{"formula": "tetragonal SnBa4Br10", "sg": "I4/m", "xc": "HSE06", "formation enthalpy [eV per atom]": -2.16}
{"formula": "trigonal KCsTeF6", "sg": "P312", "xc": "AK13", "calculated lowest direct bandgap [eV]": 5.017}
{"formula": "tetragonal AlNaSiS4", "sg": "I-4", "xc": "PBEsol", "volume [Å^3/atom]": 23.2}
{"formula": "Sn4SiCGe4", "sg": "P1", "case": "at 1 GPa", "xc": "HSE06", "calculated lowest direct bandgap [eV]": 0.540}
{"formula": "orthorhombic FeHf2Ge", "sg": "Cmcm", "xc": "MACE-MPA-0 (machine-learned potential)", "min. optical phonon freq. at Γ (imag. as negative) [cm⁻¹]": 54.70}
{"formula": "rhombohedral SbBS", "sg": "R-3m", "case": "fixed SbBSe cell", "xc": "HISS", "calculated energy band gap [eV]": 0.00}
{"formula": "cubic AlCr", "sg": "Fd-3m", "xc": "rMS-RPBEl", "net magnetic moment μ [Bohr magnetons per atom]": 0.00}
{"formula": "tetragonal Al2HgTe4", "sg": "P-42m", "xc": "HSE06", "elastic modulus C33 [GPa]": 44.65, "elastic modulus C44 [GPa]": 20.98, "Hill-averaged Poisson ratio": 0.272, "speed of sound (longitudinal, polycrystalline) [km/s]": 3.194, "S-wave velocity of the polycrystalline material [km/s]": 1.789, "Debye temperature derived from elastic moduli [K]": 185.4}
{"formula": "Sr2CdZnO2Te2", "sg": "P3m1", "xc": "HSE06", "Debye temperature derived from elastic moduli [K]": 237.7}
{"formula": "tetragonal Ni3CuBa2P8", "sg": "P-4m2", "xc": "r²SCAN", "volume [Å^3/atom]": 17.8}
{"formula": "orthorhombic Zn4Ag3CuLi", "sg": "Imm2", "xc": "GAM", "calculated energy band gap [eV]": 0.00}
{"formula": "W2RuCo3", "sg": "R-3m", "xc": "r²SCAN", "spin polarization P close to the Fermi level [%]": -22.70}
{"formula": "cubic ordered Sc0.25Ga0.75N", "sg": "P-43m", "case": "fixed ScAl3N4 cell", "xc": "AM05", "calculated energy band gap [eV]": 2.78}
{"formula": "Tl3BiTe4", "sg": "I4/mmm", "xc": "PET-MAD-S 1.6 (machine-learned potential)", "remark": "without LO-TO splitting", "highest phonon wavenumber at q = 0 (without LO–TO splitting) [cm⁻¹]": 104}
{"formula": "trigonal Sn2Ag3Ni6Pd", "sg": "P-3m1", "xc": "SOGGA", "density of states within about 0.4 eV of the Fermi energy [states/eV per atom]": 0.824}
{"formula": "Hg2SO4", "sg": "P2/c", "xc": "r²SCAN", "directionally averaged hole effective mass (harmonic mean) [m_0]": 0.512}
{"formula": "Ti6TeS", "sg": "Pm", "xc": "r2SCAN+rVV10", "volume [Å^3/atom]": 16.6}
{"formula": "orthorhombic CrTa11", "sg": "Cmmm", "case": "+1.6% (001) biaxial strain", "xc": "MACE-MPA-0 (machine-learned potential)", "volume [Å^3/atom]": 17.8}
{"formula": "rhombohedral Ni2ZrMgSb2", "sg": "R3m", "xc": "SevenNet-0 (machine-learned potential)", "formation enthalpy [eV per atom]": -0.59}
{"formula": "FePdMg2N", "sg": "P4/mmm", "xc": "r²SCAN", "density of states within about 0.2 eV of the Fermi energy [states/eV per atom]": 0.377, "spin polarization P close to the Fermi level [%]": -55.55, "largest local spin magnetic moment μ_spin [μ_B]": 2.540}
{"formula": "C10H10Br6IN2P", "sg": "C2/m", "case": "at 1 GPa", "xc": "GW (G0W0 from r2SCAN)", "calculated energy band gap [eV]": 2.66}
{"formula": "TlCuSe", "sg": "P63/mmc", "xc": "HSE06", "volume [Å^3/atom]": 24.3}
{"formula": "Nb2MoWS8", "sg": "Pmm2", "xc": "HSE06+D3(BJ)", "density of states within about 0.4 eV of the Fermi energy [states/eV per atom]": 0.321}
{"formula": "tetragonal GaNb2", "sg": "I4/mmm", "case": "fixed Nb2Sn cell", "xc": "r²SCAN", "remark": "doubtful: differences from other cells or methods may come from unequal k-meshes, smearings or other settings", "bulk elastic modulus [GPa]": 99}